Relaxed structures from a DFT study of an N vacancy near the interface of pseudomorphic Al0.5Ga0.5N on GaN(0001)

They can include metastable forms and reference structures, such as a clean host or a free molecule. Learned potentials proposed many of the starting structures, and made any amorphous part.

A periodic cell (Al40Ga120N159, charge -4, net moment 1 μB), relaxed in r2SCAN:
319
Lattice="12.7344 0 0 0 11.0283 0 0 0 25.6158" pbc="T T T"
N 1.577 4.611 0.638
N 4.868 4.654 0.617
N 0.004 1.841 0.721
N 6.368 1.845 0.717
N 9.552 1.843 0.678
N 3.184 1.906 0.709
N 7.988 4.609 0.659
N 11.15 4.603 0.714
N 0.013 7.357 0.686
N 3.189 7.359 0.721
N 6.381 7.384 0.671
N 9.563 7.362 0.722
N 1.601 10.129 0.731
N 4.769 10.136 0.69
N 7.966 10.123 0.726
N 11.148 10.111 0.681
Ga 11.145 0.922 1.349
Ga 6.388 3.698 1.329
Ga 9.557 3.683 1.345
Ga 4.797 6.438 1.348
Ga 7.956 6.439 1.336
Ga 7.958 0.936 1.36
Ga 1.621 0.957 1.383
Ga 4.74 0.963 1.38
Ga 0.027 3.688 1.354
Ga 1.601 6.397 1.369
Ga 11.161 6.438 1.355
Ga 0.009 9.189 1.353
Ga 3.191 9.195 1.365
Ga 6.355 9.209 1.351
Ga 9.559 9.2 1.357
Ga 3.26 3.811 1.515
N 1.572 0.886 3.314
N 7.941 0.913 3.306
N 11.118 0.889 3.299
N 4.699 0.963 3.324
N 12.639 3.638 3.282
N 6.444 3.661 3.264
N 9.54 3.67 3.294
N 1.606 6.317 3.319
N 4.791 6.412 3.29
N 7.959 6.44 3.289
N 11.139 6.427 3.303
N 12.733 9.146 3.304
N 3.177 9.157 3.311
N 6.346 9.201 3.301
N 9.543 9.185 3.303
Ga 4.667 4.423 3.741
Ga 6.322 1.846 3.922
Ga 9.535 1.833 3.931
Ga 12.724 1.817 3.928
Ga 1.673 4.294 3.914
Ga 7.957 4.598 3.931
Ga 11.126 4.586 3.935
Ga 0.034 7.287 3.937
Ga 3.182 7.287 3.923
Ga 6.348 7.341 3.93
Ga 9.55 7.347 3.931
Ga 1.592 10.096 3.935
Ga 4.738 10.142 3.935
Ga 7.943 10.107 3.933
Ga 11.147 10.085 3.936
Ga 3.062 2.089 4.033
N 4.75 4.582 5.845
N 6.356 1.828 5.889
N 9.539 1.829 5.89
N 12.718 1.821 5.898
N 1.568 4.59 5.936
N 7.949 4.59 5.89
N 11.126 4.585 5.897
N 3.175 7.34 5.889
N 6.362 7.344 5.888
N 9.544 7.343 5.891
N 12.725 7.338 5.895
N 1.578 10.088 5.898
N 4.769 10.095 5.895
N 7.951 10.101 5.892
N 11.134 10.097 5.894
N 3.17 1.79 6.014
Ga 1.572 0.895 6.546
Ga 4.769 0.902 6.537
Ga 7.943 0.916 6.518
Ga 11.132 0.91 6.522
Ga 3.173 3.664 6.517
Ga 6.33 3.678 6.491
Ga 9.536 3.668 6.522
Ga 12.727 3.666 6.527
Ga 1.586 6.411 6.517
Ga 4.764 6.398 6.491
Ga 7.948 6.424 6.519
Ga 11.136 6.42 6.524
Ga 3.176 9.173 6.518
Ga 6.356 9.178 6.516
Ga 9.541 9.181 6.523
Ga 12.727 9.171 6.521
N 1.569 0.902 8.514
N 4.781 0.904 8.505
N 7.952 0.911 8.484
N 11.13 0.909 8.485
N 3.178 3.672 8.5
N 6.358 3.669 8.474
N 9.541 3.668 8.484
N 12.719 3.663 8.499
N 1.585 6.432 8.491
N 4.769 6.426 8.476
N 7.953 6.426 8.481
N 11.134 6.425 8.489
N 3.177 9.183 8.488
N 6.362 9.181 8.481
N 9.543 9.182 8.486
N 12.724 9.18 8.485
Ga 3.177 1.83 9.1
Ga 6.361 1.835 9.115
Ga 9.542 1.831 9.112
Ga 12.719 1.828 9.125
Ga 1.585 4.589 9.105
Ga 4.766 4.589 9.108
Ga 7.946 4.587 9.105
Ga 11.131 4.585 9.117
Ga 3.179 7.342 9.11
Ga 6.357 7.343 9.105
Ga 9.541 7.343 9.115
Ga 12.73 7.344 9.114
Ga 1.582 10.094 9.122
Ga 4.771 10.099 9.117
Ga 7.949 10.102 9.113
Ga 11.136 10.101 9.113
N 3.179 1.833 11.075
N 6.36 1.835 11.085
N 9.546 1.835 11.077
N 12.721 1.832 11.092
N 1.585 4.592 11.077
N 4.768 4.59 11.082
N 7.954 4.593 11.073
N 11.131 4.59 11.085
N 3.176 7.346 11.082
N 6.363 7.349 11.073
N 9.541 7.347 11.082
N 12.728 7.349 11.08
N 1.582 10.099 11.089
N 4.771 10.103 11.082
N 7.95 10.104 11.081
N 11.138 10.106 11.078
Ga 1.588 0.915 11.699
Ga 4.767 0.914 11.708
Ga 7.954 0.917 11.702
Ga 11.132 0.913 11.716
Ga 3.175 3.67 11.705
Ga 6.362 3.675 11.701
Ga 9.54 3.672 11.712
Ga 12.729 3.674 11.702
Ga 1.584 6.427 11.71
Ga 4.772 6.429 11.7
Ga 7.95 6.428 11.71
Ga 11.137 6.43 11.703
Ga 3.18 9.184 11.704
Ga 6.36 9.183 11.712
Ga 9.546 9.188 11.701
Ga 12.725 9.184 11.715
N 1.622 0.937 13.665
N 4.742 0.9 13.689
N 7.99 0.937 13.665
N 11.108 0.899 13.693
N 0.03 3.694 13.666
N 3.15 3.658 13.688
N 6.399 3.695 13.665
N 9.516 3.657 13.691
N 1.558 6.415 13.69
N 7.925 6.414 13.69
N 4.807 6.452 13.664
N 11.173 6.451 13.666
N 3.214 9.208 13.667
N 6.335 9.171 13.69
N 9.582 9.208 13.665
N 12.7 9.171 13.693
Ga 0.001 1.839 14.272
Al 3.182 1.838 14.259
Ga 6.367 1.839 14.271
Al 9.548 1.838 14.263
Al 1.59 4.595 14.259
Ga 4.775 4.596 14.27
Al 7.957 4.595 14.261
Ga 11.143 4.596 14.272
Ga 3.184 7.353 14.272
Al 6.365 7.352 14.261
Ga 9.551 7.353 14.272
Al 12.732 7.352 14.262
Ga 1.592 10.111 14.272
Al 4.774 10.11 14.26
Ga 7.96 10.11 14.273
Al 11.14 10.109 14.264
N 3.149 1.822 16.159
N 9.517 1.821 16.162
N 0.03 1.858 16.24
N 6.398 1.858 16.239
N 1.558 4.579 16.16
N 4.806 4.616 16.238
N 7.926 4.579 16.161
N 11.173 4.616 16.24
N 6.334 7.337 16.16
N 12.7 7.337 16.161
N 3.214 7.373 16.239
N 9.581 7.374 16.24
N 1.621 10.13 16.239
N 4.742 10.093 16.159
N 7.99 10.13 16.24
N 11.108 10.093 16.163
Al 1.597 0.925 16.796
Ga 4.767 0.918 16.798
Al 7.964 0.925 16.796
Ga 11.135 0.917 16.801
Al 0.005 3.682 16.796
Ga 3.176 3.675 16.797
Al 6.372 3.682 16.794
Ga 9.543 3.674 16.799
Ga 1.583 6.432 16.798
Al 4.78 6.44 16.794
Ga 7.952 6.433 16.798
Al 11.148 6.44 16.796
Al 3.188 9.198 16.795
Ga 6.359 9.19 16.799
Al 9.556 9.197 16.799
Ga 12.727 9.189 16.801
N 1.631 0.946 18.689
N 7.999 0.945 18.691
N 0.039 3.702 18.69
N 6.408 3.703 18.689
N 4.815 6.463 18.688
N 11.182 6.461 18.691
N 3.222 9.221 18.689
N 9.59 9.218 18.693
N 4.745 0.907 18.76
N 11.113 0.906 18.765
N 3.154 3.664 18.759
N 9.523 3.663 18.762
N 1.561 6.422 18.76
N 7.931 6.422 18.76
N 6.337 9.181 18.762
N 12.705 9.179 18.765
Ga 0.012 1.848 19.332
Al 3.182 1.842 19.328
Ga 6.377 1.847 19.328
Al 9.55 1.841 19.331
Al 1.59 4.6 19.327
Ga 4.787 4.608 19.325
Al 7.96 4.6 19.325
Ga 11.155 4.607 19.33
Ga 3.193 7.367 19.325
Al 6.367 7.36 19.326
Ga 9.563 7.364 19.332
Al 12.733 7.358 19.331
Ga 1.603 10.123 19.335
Al 4.773 10.116 19.332
Ga 7.97 10.121 19.333
Al 11.142 10.113 19.334
N 3.152 1.827 21.213
N 9.52 1.825 21.219
N 1.56 4.586 21.212
N 7.934 4.586 21.21
N 6.341 7.348 21.211
N 12.703 7.343 21.217
N 4.742 10.102 21.221
N 11.112 10.097 21.223
N 0.038 1.863 21.29
N 6.403 1.861 21.284
N 4.816 4.627 21.28
N 11.181 4.624 21.287
N 3.218 7.387 21.279
N 9.59 7.381 21.291
N 1.628 10.141 21.295
N 7.997 10.137 21.292
Al 6.384 3.685 21.849
Al 4.785 6.456 21.85
Al 1.606 0.936 21.876
Ga 4.766 0.928 21.874
Al 7.968 0.932 21.867
Ga 11.139 0.923 21.87
Al 0.012 3.688 21.862
Ga 3.18 3.681 21.857
Ga 9.549 3.68 21.863
Ga 1.589 6.44 21.86
Ga 7.954 6.439 21.861
Al 11.155 6.446 21.867
Al 3.193 9.206 21.871
Ga 6.36 9.199 21.869
Al 9.561 9.203 21.87
Ga 12.732 9.194 21.873
N 0.044 3.704 23.742
N 6.431 3.698 23.723
N 4.819 6.492 23.724
N 4.738 0.922 23.823
N 8.003 0.95 23.753
N 11.114 0.906 23.82
N 1.643 0.962 23.763
N 3.163 3.679 23.794
N 9.529 3.664 23.811
N 1.567 6.43 23.803
N 7.93 6.428 23.811
N 11.19 6.467 23.754
N 3.226 9.229 23.757
N 6.335 9.192 23.82
N 9.594 9.221 23.757
N 12.709 9.181 23.824
Ga 4.807 4.624 24.347
Al 9.554 1.846 24.405
Ga 0.016 1.853 24.404
Al 3.187 1.882 24.44
Ga 6.375 1.854 24.397
Al 1.602 4.605 24.396
Al 7.966 4.603 24.393
Ga 11.163 4.606 24.396
Al 0.013 7.357 24.413
Ga 3.196 7.367 24.399
Al 6.367 7.368 24.401
Ga 9.565 7.363 24.398
Ga 1.608 10.133 24.41
Al 4.771 10.132 24.417
Ga 7.969 10.125 24.401
Al 11.148 10.115 24.409

A periodic cell (Al40Ga120N159, charge -3), relaxed in r2SCAN:
319
Lattice="12.7344 0 0 0 11.0283 0 0 0 25.6158" pbc="T T T"
N 4.903 4.675 0.602
N 0.006 1.841 0.725
N 6.37 1.85 0.717
N 9.559 1.844 0.676
N 3.188 1.905 0.712
N 1.659 4.572 0.712
N 8.009 4.613 0.657
N 11.18 4.599 0.722
N 0.032 7.34 0.692
N 3.195 7.363 0.72
N 6.402 7.4 0.659
N 9.578 7.362 0.72
N 1.604 10.124 0.726
N 4.772 10.143 0.691
N 7.976 10.129 0.722
N 11.157 10.105 0.681
Ga 11.144 0.915 1.344
Ga 6.416 3.702 1.317
Ga 9.575 3.682 1.341
Ga 7.97 6.447 1.329
Ga 4.819 6.473 1.317
Ga 6.366 9.223 1.344
Ga 1.613 0.945 1.368
Ga 7.964 0.94 1.354
Ga 4.746 0.964 1.378
Ga 0.046 3.68 1.367
Ga 1.621 6.393 1.38
Ga 11.17 6.435 1.357
Ga 0.014 9.179 1.35
Ga 3.194 9.2 1.36
Ga 9.564 9.2 1.353
Ga 3.364 3.781 1.474
N 1.517 0.857 3.301
N 7.921 0.928 3.3
N 11.097 0.885 3.295
N 4.651 1.014 3.331
N 12.667 3.639 3.3
N 6.398 3.683 3.262
N 9.533 3.672 3.291
N 1.624 6.284 3.333
N 7.955 6.449 3.282
N 11.14 6.419 3.304
N 4.801 6.483 3.261
N 12.725 9.124 3.302
N 3.166 9.172 3.307
N 6.335 9.237 3.295
N 9.534 9.187 3.301
Ga 4.673 4.555 3.67
Ga 9.519 1.835 3.933
Ga 12.686 1.807 3.935
Ga 6.308 1.859 3.922
Ga 7.945 4.607 3.926
Ga 11.124 4.582 3.939
Ga 0.033 7.27 3.943
Ga 3.178 7.309 3.924
Ga 9.55 7.348 3.932
Ga 6.362 7.38 3.925
Ga 1.57 10.075 3.941
Ga 7.941 10.121 3.933
Ga 11.139 10.076 3.937
Ga 4.722 10.165 3.937
Ga 2.952 2.014 4.012
Ga 1.651 4.304 4.015
N 4.71 4.563 5.757
N 6.341 1.83 5.88
N 9.526 1.829 5.889
N 12.703 1.82 5.899
N 7.931 4.592 5.88
N 11.112 4.582 5.897
N 3.163 7.341 5.883
N 6.35 7.344 5.879
N 9.536 7.343 5.888
N 12.718 7.334 5.896
N 1.568 10.088 5.899
N 4.756 10.101 5.89
N 7.941 10.103 5.889
N 11.125 10.094 5.892
N 3.153 1.799 5.973
N 1.544 4.588 5.975
Ga 4.754 0.907 6.53
Ga 7.93 0.917 6.52
Ga 11.116 0.905 6.528
Ga 3.157 3.661 6.527
Ga 6.308 3.681 6.469
Ga 9.518 3.668 6.523
Ga 1.575 6.421 6.533
Ga 4.751 6.388 6.468
Ga 7.938 6.426 6.517
Ga 11.126 6.419 6.529
Ga 3.168 9.174 6.523
Ga 6.344 9.18 6.516
Ga 9.53 9.181 6.525
Ga 12.715 9.17 6.527
Ga 1.557 0.894 6.55
Ga 12.697 3.658 6.551
N 1.564 0.903 8.509
N 4.765 0.907 8.494
N 7.94 0.912 8.482
N 11.12 0.908 8.487
N 3.171 3.669 8.495
N 6.34 3.673 8.452
N 9.529 3.668 8.482
N 12.707 3.66 8.51
N 1.577 6.431 8.496
N 4.76 6.415 8.451
N 7.944 6.426 8.476
N 11.126 6.424 8.49
N 3.17 9.181 8.486
N 6.351 9.181 8.477
N 9.533 9.182 8.486
N 12.716 9.179 8.487
Ga 3.169 1.828 9.11
Ga 6.348 1.839 9.108
Ga 9.531 1.831 9.115
Ga 12.71 1.824 9.133
Ga 1.576 4.588 9.111
Ga 4.759 4.588 9.112
Ga 7.932 4.586 9.1
Ga 11.117 4.586 9.125
Ga 3.176 7.339 9.109
Ga 6.346 7.339 9.098
Ga 9.532 7.343 9.117
Ga 12.72 7.343 9.121
Ga 1.575 10.092 9.124
Ga 4.763 10.1 9.116
Ga 7.939 10.101 9.113
Ga 11.126 10.1 9.117
N 3.172 1.833 11.078
N 6.353 1.836 11.078
N 9.54 1.834 11.077
N 12.716 1.829 11.095
N 1.58 4.59 11.078
N 4.762 4.59 11.08
N 7.946 4.591 11.067
N 11.124 4.589 11.088
N 3.173 7.344 11.079
N 6.356 7.348 11.066
N 9.535 7.346 11.082
N 12.723 7.348 11.083
N 1.577 10.098 11.089
N 4.766 10.104 11.078
N 7.944 10.104 11.08
N 11.132 10.105 11.08
Ga 1.583 0.913 11.705
Ga 4.763 0.914 11.71
Ga 7.947 0.916 11.701
Ga 11.126 0.912 11.719
Ga 3.17 3.67 11.71
Ga 6.357 3.674 11.702
Ga 9.532 3.671 11.713
Ga 12.723 3.673 11.705
Ga 1.581 6.426 11.712
Ga 4.767 6.429 11.702
Ga 7.943 6.426 11.708
Ga 11.131 6.43 11.707
Ga 3.176 9.183 11.704
Ga 6.354 9.182 11.71
Ga 9.539 9.186 11.703
Ga 12.72 9.183 11.718
N 1.62 0.935 13.667
N 4.74 0.899 13.689
N 7.987 0.936 13.664
N 11.106 0.899 13.694
N 0.028 3.693 13.667
N 3.148 3.657 13.689
N 6.396 3.694 13.665
N 9.514 3.656 13.691
N 1.557 6.414 13.691
N 7.923 6.413 13.688
N 4.805 6.451 13.664
N 11.171 6.45 13.668
N 3.212 9.207 13.666
N 6.332 9.17 13.688
N 9.579 9.207 13.665
N 12.698 9.171 13.694
Al 3.18 1.837 14.261
Ga 6.365 1.838 14.272
Al 9.546 1.837 14.264
Ga 12.733 1.838 14.274
Al 1.589 4.594 14.262
Ga 4.774 4.595 14.272
Al 7.955 4.595 14.262
Ga 11.14 4.595 14.274
Ga 3.182 7.352 14.273
Al 6.364 7.351 14.262
Ga 9.548 7.352 14.274
Al 12.731 7.351 14.264
Ga 1.591 10.109 14.275
Al 4.772 10.108 14.261
Ga 7.957 10.109 14.273
Al 11.139 10.108 14.266
N 3.151 1.821 16.161
N 9.519 1.821 16.163
N 0.031 1.857 16.241
N 6.399 1.857 16.239
N 1.56 4.578 16.162
N 4.807 4.615 16.24
N 7.928 4.578 16.162
N 11.175 4.615 16.241
N 6.335 7.336 16.162
N 12.702 7.335 16.163
N 3.215 7.372 16.24
N 9.583 7.372 16.241
N 1.623 10.129 16.242
N 4.743 10.092 16.16
N 7.991 10.129 16.24
N 11.111 10.092 16.165
Al 1.598 0.924 16.798
Ga 4.769 0.917 16.799
Al 7.966 0.924 16.797
Ga 11.137 0.917 16.803
Al 0.007 3.681 16.798
Ga 3.178 3.674 16.799
Al 6.374 3.681 16.796
Ga 9.546 3.674 16.8
Ga 1.586 6.431 16.8
Al 4.782 6.439 16.796
Ga 7.954 6.432 16.799
Al 11.15 6.438 16.799
Al 3.19 9.196 16.797
Ga 6.361 9.19 16.799
Al 9.558 9.196 16.799
Ga 12.729 9.188 16.804
N 1.634 0.945 18.694
N 8.004 0.945 18.691
N 0.045 3.701 18.693
N 6.413 3.702 18.691
N 4.819 6.462 18.691
N 11.188 6.459 18.695
N 3.226 9.219 18.693
N 9.595 9.217 18.694
N 4.749 0.906 18.761
N 11.12 0.905 18.767
N 3.159 3.663 18.762
N 9.53 3.662 18.764
N 1.566 6.42 18.763
N 7.936 6.422 18.761
N 6.342 9.181 18.762
N 12.71 9.176 18.768
Ga 0.017 1.849 19.337
Al 3.187 1.841 19.33
Ga 6.382 1.846 19.326
Al 9.556 1.841 19.331
Al 1.596 4.598 19.33
Ga 4.792 4.607 19.326
Al 7.967 4.599 19.324
Ga 11.162 4.605 19.334
Al 0.005 7.355 19.334
Ga 3.197 7.365 19.328
Al 6.373 7.359 19.325
Ga 9.569 7.363 19.332
Ga 1.607 10.121 19.336
Al 4.777 10.114 19.331
Ga 7.976 10.12 19.331
Al 11.148 10.112 19.334
N 3.159 1.827 21.218
N 9.529 1.825 21.221
N 1.571 4.583 21.218
N 7.945 4.585 21.211
N 6.349 7.348 21.212
N 12.715 7.339 21.225
N 4.749 10.101 21.221
N 11.121 10.096 21.225
N 0.046 1.866 21.299
N 6.41 1.86 21.284
N 4.825 4.626 21.285
N 11.194 4.621 21.295
N 3.222 7.384 21.286
N 9.6 7.379 21.292
N 1.634 10.14 21.298
N 8.005 10.137 21.291
Al 6.396 3.684 21.845
Al 4.794 6.457 21.846
Al 1.613 0.934 21.876
Ga 4.774 0.927 21.87
Al 7.977 0.931 21.864
Ga 11.148 0.921 21.869
Al 0.026 3.689 21.875
Ga 3.19 3.681 21.859
Ga 9.561 3.679 21.862
Ga 1.598 6.431 21.871
Ga 7.964 6.439 21.857
Al 11.165 6.444 21.869
Ga 0.005 9.191 21.872
Al 3.2 9.205 21.869
Ga 6.368 9.201 21.863
Al 9.569 9.202 21.867
N 6.447 3.699 23.722
N 4.832 6.496 23.723
N 4.747 0.921 23.824
N 11.125 0.905 23.822
N 1.652 0.959 23.768
N 8.012 0.952 23.753
N 0.071 3.709 23.767
N 3.183 3.676 23.803
N 9.546 3.665 23.813
N 1.58 6.413 23.825
N 7.943 6.428 23.808
N 11.202 6.464 23.759
N 3.235 9.228 23.758
N 6.344 9.198 23.816
N 9.603 9.221 23.756
N 12.719 9.174 23.826
Ga 4.829 4.629 24.328
Al 9.564 1.846 24.401
Ga 0.023 1.851 24.404
Al 3.198 1.875 24.433
Ga 6.384 1.854 24.391
Al 1.635 4.593 24.433
Al 7.984 4.605 24.387
Ga 11.177 4.605 24.398
Al 0.024 7.351 24.415
Ga 3.204 7.368 24.394
Al 6.383 7.375 24.388
Ga 9.577 7.364 24.393
Ga 1.614 10.128 24.403
Al 4.78 10.132 24.413
Ga 7.979 10.127 24.395
Al 11.157 10.112 24.406

A periodic cell (Al40Ga120N159, charge -2, net moment 1 μB), relaxed in r2SCAN:
319
Lattice="12.7344 0 0 0 11.0283 0 0 0 25.6158" pbc="T T T"
N 4.904 4.675 0.606
N 0.007 1.841 0.728
N 6.371 1.849 0.721
N 9.559 1.844 0.679
N 3.189 1.909 0.72
N 1.66 4.572 0.717
N 8.009 4.613 0.661
N 11.18 4.599 0.724
N 0.033 7.34 0.696
N 3.195 7.363 0.723
N 6.402 7.4 0.663
N 9.578 7.362 0.723
N 1.604 10.125 0.729
N 4.773 10.143 0.695
N 7.976 10.129 0.725
N 11.157 10.105 0.684
Ga 11.145 0.916 1.345
Ga 6.417 3.701 1.317
Ga 9.576 3.682 1.342
Ga 7.97 6.447 1.331
Ga 4.819 6.474 1.318
Ga 6.366 9.223 1.345
Ga 1.613 0.945 1.37
Ga 7.965 0.939 1.355
Ga 4.747 0.964 1.38
Ga 0.045 3.679 1.368
Ga 1.621 6.394 1.382
Ga 11.17 6.436 1.358
Ga 0.014 9.18 1.351
Ga 3.194 9.201 1.361
Ga 9.565 9.2 1.354
Ga 3.365 3.786 1.472
N 1.518 0.856 3.304
N 7.921 0.928 3.304
N 11.097 0.885 3.299
N 4.652 1.012 3.335
N 12.667 3.639 3.302
N 6.399 3.681 3.265
N 9.533 3.672 3.295
N 1.623 6.284 3.337
N 7.955 6.448 3.286
N 11.139 6.419 3.307
N 4.801 6.482 3.264
N 12.725 9.124 3.305
N 3.167 9.171 3.31
N 6.336 9.236 3.299
N 9.534 9.187 3.304
Ga 4.677 4.555 3.666
Ga 9.52 1.835 3.934
Ga 12.687 1.807 3.935
Ga 6.309 1.858 3.922
Ga 7.945 4.606 3.927
Ga 11.124 4.582 3.939
Ga 0.032 7.27 3.943
Ga 3.178 7.31 3.924
Ga 9.55 7.348 3.932
Ga 6.362 7.379 3.926
Ga 1.57 10.075 3.941
Ga 7.941 10.12 3.934
Ga 11.139 10.076 3.938
Ga 4.723 10.164 3.937
Ga 2.954 2.009 4.015
Ga 1.647 4.306 4.014
N 4.71 4.563 5.759
N 6.341 1.829 5.883
N 9.526 1.829 5.892
N 12.704 1.82 5.902
N 7.931 4.591 5.883
N 11.112 4.582 5.9
N 3.163 7.341 5.885
N 6.35 7.343 5.881
N 9.536 7.343 5.891
N 12.717 7.334 5.899
N 1.568 10.088 5.901
N 4.756 10.101 5.893
N 7.941 10.102 5.892
N 11.125 10.094 5.895
N 3.154 1.799 5.977
N 1.545 4.588 5.975
Ga 4.754 0.906 6.53
Ga 7.93 0.917 6.519
Ga 11.116 0.905 6.527
Ga 3.157 3.66 6.526
Ga 6.308 3.68 6.466
Ga 9.518 3.668 6.522
Ga 12.698 3.657 6.55
Ga 1.575 6.421 6.532
Ga 4.75 6.388 6.466
Ga 7.939 6.426 6.516
Ga 11.125 6.419 6.528
Ga 3.168 9.174 6.522
Ga 6.344 9.18 6.516
Ga 9.53 9.18 6.524
Ga 12.715 9.17 6.526
Ga 1.557 0.894 6.55
N 1.564 0.903 8.51
N 4.765 0.907 8.495
N 7.939 0.912 8.482
N 11.12 0.908 8.488
N 3.171 3.669 8.495
N 6.339 3.673 8.451
N 9.528 3.667 8.482
N 12.706 3.661 8.51
N 1.576 6.431 8.497
N 4.76 6.414 8.451
N 7.944 6.426 8.476
N 11.125 6.424 8.491
N 3.169 9.18 8.487
N 6.351 9.18 8.477
N 9.533 9.182 8.486
N 12.715 9.179 8.488
Ga 3.168 1.829 9.108
Ga 6.348 1.839 9.106
Ga 9.531 1.831 9.113
Ga 12.709 1.824 9.131
Ga 1.576 4.588 9.109
Ga 4.758 4.587 9.111
Ga 7.932 4.586 9.098
Ga 11.117 4.586 9.123
Ga 3.175 7.338 9.107
Ga 6.346 7.339 9.096
Ga 9.532 7.343 9.115
Ga 12.72 7.343 9.12
Ga 1.575 10.092 9.123
Ga 4.763 10.1 9.115
Ga 7.939 10.102 9.112
Ga 11.126 10.1 9.116
N 3.173 1.833 11.075
N 6.353 1.836 11.075
N 9.54 1.834 11.075
N 12.717 1.829 11.093
N 1.58 4.59 11.076
N 4.762 4.59 11.078
N 7.946 4.591 11.065
N 11.124 4.589 11.086
N 3.174 7.344 11.076
N 6.356 7.347 11.063
N 9.535 7.346 11.08
N 12.723 7.348 11.081
N 1.578 10.098 11.087
N 4.766 10.104 11.076
N 7.944 10.104 11.078
N 11.132 10.105 11.077
Ga 1.583 0.913 11.703
Ga 4.763 0.914 11.708
Ga 7.947 0.916 11.699
Ga 11.126 0.912 11.717
Ga 3.17 3.67 11.708
Ga 6.357 3.674 11.7
Ga 9.532 3.671 11.711
Ga 12.723 3.673 11.704
Ga 1.581 6.427 11.71
Ga 4.767 6.429 11.7
Ga 7.943 6.426 11.706
Ga 11.131 6.43 11.705
Ga 3.176 9.183 11.702
Ga 6.354 9.182 11.708
Ga 9.539 9.186 11.702
Ga 12.72 9.183 11.717
N 1.619 0.935 13.663
N 4.74 0.9 13.684
N 7.986 0.936 13.66
N 11.105 0.899 13.69
N 0.027 3.693 13.664
N 3.148 3.657 13.684
N 6.395 3.694 13.661
N 9.513 3.656 13.686
N 1.557 6.414 13.686
N 7.923 6.413 13.682
N 4.804 6.451 13.661
N 11.17 6.451 13.664
N 3.211 9.207 13.662
N 6.332 9.17 13.683
N 9.578 9.208 13.661
N 12.698 9.171 13.69
Al 3.18 1.837 14.26
Ga 6.364 1.838 14.271
Al 9.546 1.837 14.262
Ga 12.732 1.838 14.273
Al 1.589 4.594 14.26
Ga 4.773 4.595 14.271
Al 7.955 4.595 14.261
Ga 11.14 4.595 14.273
Ga 3.182 7.352 14.273
Al 6.364 7.351 14.26
Ga 9.548 7.352 14.272
Al 12.731 7.351 14.262
Ga 1.59 10.109 14.274
Al 4.772 10.108 14.259
Ga 7.956 10.109 14.271
Al 11.138 10.108 14.264
N 3.151 1.821 16.158
N 9.519 1.821 16.16
N 0.031 1.857 16.237
N 6.399 1.857 16.235
N 1.56 4.578 16.159
N 4.807 4.615 16.235
N 7.928 4.578 16.159
N 11.174 4.615 16.237
N 6.336 7.336 16.158
N 12.703 7.335 16.16
N 3.215 7.372 16.236
N 9.583 7.372 16.236
N 1.623 10.129 16.237
N 4.743 10.092 16.157
N 7.991 10.129 16.235
N 11.111 10.092 16.162
Al 1.598 0.924 16.798
Ga 4.769 0.917 16.799
Al 7.966 0.924 16.796
Ga 11.137 0.917 16.803
Al 0.007 3.681 16.798
Ga 3.178 3.674 16.8
Al 6.374 3.681 16.795
Ga 9.546 3.674 16.801
Ga 1.586 6.431 16.8
Al 4.782 6.439 16.796
Ga 7.954 6.432 16.799
Al 11.15 6.438 16.798
Al 3.19 9.196 16.797
Ga 6.361 9.19 16.799
Al 9.558 9.196 16.798
Ga 12.729 9.188 16.804
N 1.634 0.945 18.692
N 8.004 0.945 18.69
N 0.044 3.701 18.692
N 6.412 3.702 18.689
N 4.818 6.462 18.69
N 11.187 6.459 18.693
N 3.225 9.219 18.691
N 9.595 9.217 18.693
N 4.749 0.906 18.759
N 11.12 0.905 18.765
N 3.159 3.663 18.76
N 9.53 3.662 18.761
N 1.566 6.42 18.761
N 7.936 6.422 18.759
N 6.342 9.181 18.76
N 12.71 9.177 18.765
Ga 0.017 1.849 19.338
Al 3.187 1.841 19.331
Ga 6.382 1.846 19.328
Al 9.556 1.841 19.332
Al 1.596 4.599 19.331
Ga 4.792 4.607 19.328
Al 7.967 4.599 19.325
Ga 11.162 4.605 19.335
Al 0.005 7.355 19.335
Ga 3.196 7.365 19.33
Al 6.373 7.359 19.325
Ga 9.569 7.363 19.333
Ga 1.607 10.122 19.338
Al 4.777 10.115 19.332
Ga 7.975 10.12 19.332
Al 11.148 10.112 19.335
N 3.159 1.827 21.219
N 9.529 1.825 21.221
N 1.571 4.583 21.219
N 7.945 4.586 21.212
N 6.35 7.348 21.212
N 12.715 7.339 21.225
N 4.749 10.101 21.222
N 11.121 10.096 21.225
N 0.046 1.866 21.299
N 6.41 1.86 21.285
N 4.825 4.626 21.285
N 11.194 4.621 21.295
N 3.222 7.384 21.287
N 9.6 7.379 21.292
N 1.634 10.14 21.299
N 8.005 10.137 21.291
Al 6.396 3.684 21.847
Al 4.794 6.457 21.848
Al 1.614 0.935 21.878
Ga 4.774 0.927 21.872
Al 7.977 0.931 21.866
Ga 11.148 0.922 21.87
Al 0.026 3.689 21.877
Ga 3.19 3.681 21.861
Ga 9.561 3.679 21.863
Ga 1.598 6.432 21.873
Ga 7.965 6.439 21.858
Al 11.165 6.444 21.871
Ga 0.006 9.191 21.873
Al 3.2 9.205 21.871
Ga 6.369 9.201 21.865
Al 9.569 9.202 21.868
N 6.447 3.699 23.725
N 4.832 6.496 23.726
N 4.747 0.921 23.827
N 11.125 0.905 23.824
N 1.653 0.96 23.771
N 8.011 0.952 23.755
N 0.071 3.709 23.769
N 3.183 3.676 23.806
N 9.546 3.665 23.815
N 1.58 6.413 23.828
N 7.943 6.428 23.811
N 11.202 6.464 23.761
N 3.234 9.228 23.761
N 6.344 9.198 23.818
N 9.603 9.221 23.758
N 12.719 9.174 23.828
Ga 4.829 4.629 24.33
Al 9.564 1.846 24.402
Ga 0.023 1.851 24.405
Al 3.198 1.877 24.436
Ga 6.385 1.854 24.393
Al 1.635 4.593 24.435
Al 7.984 4.606 24.388
Ga 11.177 4.605 24.399
Al 0.024 7.351 24.417
Ga 3.205 7.368 24.396
Al 6.384 7.376 24.39
Ga 9.577 7.364 24.395
Ga 1.614 10.128 24.404
Al 4.781 10.133 24.414
Ga 7.98 10.127 24.396
Al 11.158 10.112 24.407
